{"formula": "AsTeU(100)", "sg": "P4/nmm, tetragonal", "case": "8.1 Å slab", "xc": "DFT-LDA", "density of states within about 0.2 eV of the Fermi level [states/eV per atom]": 2.798, "spin polarisation near the Fermi level [%]": 97.63, "largest spin moment on one atom [μB]": 1.861}
{"formula": "B4Sc(100)", "sg": "P4/mbm, tetragonal", "case": "6.9 Å slab", "xc": "HSE06 hybrid DFT", "remark": "doubtful: it includes the strain energy of another functional's geometry", "surface energy [J/m²]": 2.6}